Calculated properties

AlSnO₃ [No. 162] / HISS / calculated band gap 4.28 eV
ZrFeSb(112̄0) [No. 186], 8.6 Å film / GGA-PBEsol (remark: doubtful) / calculated band gap 0.00 eV
K₂IrO₄ [No. 12] / LDA / calculated band gap 0.00 eV
Pt5P2 [C2/c] / HSE06 / calculated band gap 0.00 eV
TiB (titanium monoboride) [No. 63] / GGA-PBEsol (remark: doubtful: it relaxed to a cell whose proportions differ from the given one's by over 8%) / calculated band gap 0.00 eV; vs measured: TiB (Pnma): band gap 0 eV (a metal, no gap)
SrV3O8 [C2/m], (100) surface, 12.9 Å film / r2SCAN+rVV10 / calculated band gap 0.29 eV
Mg₄ZnCdO₆ [No. 5] / GAM / calculated band gap 2.09 eV
WRu₃(100) [No. 139], 3.8 Å film / HSE12 / calculated band gap 0.00 eV
Sb₂SnTeSe₄ [No. 1] / HSE06+D3 / calculated band gap 1.87 eV
Y₃Ir₂NiAl₃(101̄0) [No. 189], 17.9 Å film / r²SCAN / calculated band gap 0.00 eV
La₂PtPd₂(010) [No. 71], 13.3 Å film / rev-vdW-DF2 / calculated band gap 0.00 eV
Li₂Mg₄Ni₂Ag [No. 8] / HSE06 / calculated band gap 0.00 eV
WCo5Pt6 [Cmmm], (010) surface, 17.0 Å film / GGA-PBEsol / calculated band gap 0.00 eV
Ti2GaN [R3m], (11-20) surface, 4.4 Å film / HISS / calculated band gap 0.00 eV
Sc₃AuO₆(100) [No. 2], 6.4 Å film / N12-SX / calculated band gap 4.13 eV
MoAl(001) [No. 227], 4.6 Å film / HSE06 / calculated band gap 0.00 eV